2H-CSi in P6<sub>3</sub>mc was studied in the study of doping limits (r2SCAN, against HSE06's band edges), where its p-type doping limit above the VBM equals -0.64 eV and its CBM energy minus n-type Fermi-level pinning energy equals -1.16 eV.
trigonal CaP<sub>2</sub>Zn<sub>2</sub> in P-3m1 was studied in the study of doping limits (r2SCAN+rVV10, against HSE06's band edges), where its p-type doping limit above the VBM equals -0.83 eV and its CBM energy minus n-type Fermi-level pinning energy equals 0.10 eV.
cubic H<sub>6</sub>Na<sub>2</sub>Pt in Fm-3m was studied in the study of doping limits (r2SCAN, against HSE06's band edges), where its p-type doping limit above the VBM equals 2.65 eV and its CBM energy minus n-type Fermi-level pinning energy equals -0.27 eV.
BaCN2 in I4/mcm was studied in the study of doping limits (r2SCAN, against HSE06's band edges), where its p-type doping limit above the VBM equals 1.64 eV and its CBM energy minus n-type Fermi-level pinning energy equals -0.44 eV.
TlLuS2 in R-3m was studied in the study of doping limits (r2SCAN+rVV10, against HSE06's band edges), where its p-type doping limit above the VBM equals -1.05 eV and its CBM energy minus n-type Fermi-level pinning energy equals 0.44 eV.
TiSn2O4 in P42/mbc was studied in the study of doping limits (r2SCAN, against HSE06's band edges), where its p-type doping limit above the VBM equals 0.23 eV.
rhombohedral IrNaS<sub>2</sub> in R-3m was studied in the study of doping limits (r2SCAN+rVV10, against HSE06's band edges), where its p-type doping limit above the VBM equals -1.98 eV and its CBM energy minus n-type Fermi-level pinning energy equals 0.74 eV.
Within the study of doping limits (r2SCAN+rVV10, against HSE06's band edges), orthorhombic Sc<sub>2</sub>Se<sub>4</sub>Sr in Pnma is found to have a p-type doping limit above the VBM of -0.20 eV and a CBM energy minus n-type Fermi-level pinning energy of -0.42 eV.
BaCaSe2 in R-3m was studied in the study of doping limits (r2SCAN+rVV10, against HSE06's band edges), where its p-type doping limit above the VBM equals -0.57 eV, its CBM energy minus n-type Fermi-level pinning energy equals -1.31 eV and its larger of the n-type and p-type doping limits equals -0.57 eV.
Within the study of doping limits (r2SCAN+rVV10, against HSE06's band edges), rhombohedral BLuN<sub>2</sub> in R-3m is found to have a p-type doping limit above the VBM of 0.43 eV and a CBM energy minus n-type Fermi-level pinning energy of -0.06 eV.
orthorhombic ordered GaSb<sub>0.25</sub>As<sub>0.75</sub> in Pmn2<sub>1</sub> was studied in the study of doping limits (r2SCAN+rVV10, against HSE06's band edges), where its p-type doping limit above the VBM equals -1.02 eV and its CBM energy minus n-type Fermi-level pinning energy equals -0.21 eV.
CsLuS2 in R-3m was studied in the study of doping limits (r2SCAN+rVV10, against HSE06's band edges), where its p-type doping limit above the VBM equals -0.36 eV and its CBM energy minus n-type Fermi-level pinning energy equals -0.78 eV.
cubic IIn in Fm-3m was studied in the study of doping limits (r2SCAN, against HSE06's band edges), where its p-type doping limit above the VBM equals 0.19 eV.
orthorhombic Cs<sub>2</sub>InLi<sub>3</sub>O<sub>4</sub> in Ibam was studied in the study of doping limits (r2SCAN, against HSE06's band edges), where its p-type doping limit above the VBM equals 0.86 eV and its CBM energy minus n-type Fermi-level pinning energy equals 1.19 eV.
CsCl-type HRb was studied in the study of doping limits (r2SCAN, against HSE06's band edges), where its p-type doping limit above the VBM equals 1.39 eV and its CBM energy minus n-type Fermi-level pinning energy equals 0.83 eV.
orthorhombic BaLiSb in Pnma was studied in the study of doping limits (r2SCAN+rVV10, against HSE06's band edges), where its p-type doping limit above the VBM equals -0.81 eV and its CBM energy minus n-type Fermi-level pinning energy equals -0.51 eV.
tetragonal BaCu<sub>2</sub>SSe in I4mm was studied in the study of doping limits (r2SCAN+rVV10, against HSE06's band edges), where its p-type doping limit above the VBM equals -0.65 eV and its CBM energy minus n-type Fermi-level pinning energy equals 0.86 eV.
Within the study of doping limits (r2SCAN, against HSE06's band edges), alpha-Zn3P2 in P42/nmc is found to have a p-type doping limit above the VBM of -0.04 eV and a CBM energy minus n-type Fermi-level pinning energy of 0.37 eV.
Within the study of doping limits (r2SCAN, against HSE06's band edges), monoclinic CeO<sub>6</sub>Te<sub>2</sub> in P2<sub>1</sub>/c is found to have a p-type doping limit above the VBM of 1.44 eV and a CBM energy minus n-type Fermi-level pinning energy of -0.34 eV.
CuBe2O2F in R-3m was studied in the study of doping limits (r2SCAN, against HSE06's band edges), where its p-type doping limit above the VBM equals -0.30 eV and its CBM energy minus n-type Fermi-level pinning energy equals 1.33 eV.
low-pressure BMg<sub>3</sub>N<sub>3</sub> was studied in the study of doping limits (r2SCAN, against HSE06's band edges), where its p-type doping limit above the VBM equals 0.42 eV, its CBM energy minus n-type Fermi-level pinning energy equals -1.20 eV and its larger of the n-type and p-type doping limits equals 0.42 eV.
tetragonal BaLi<sub>2</sub>SiTe<sub>4</sub> in I-42m was studied in the study of doping limits (r2SCAN, against HSE06's band edges), where its p-type doping limit above the VBM equals -0.24 eV and its CBM energy minus n-type Fermi-level pinning energy equals 0.16 eV.
Within the study of doping limits (r2SCAN+rVV10, against HSE06's band edges), Ba2SiTe4 in P21/m is found to have a p-type doping limit above the VBM of -0.21 eV.
Within the study of doping limits (r2SCAN+rVV10, against HSE06's band edges), SnIF in Pnma is found to have a p-type doping limit above the VBM of 0.39 eV and a CBM energy minus n-type Fermi-level pinning energy of 1.69 eV.